Simulation summary

Sr8Hf8O23(CO) in Pm, no spin by DFT-r2SCAN => energy of formation -3.42 eV/atom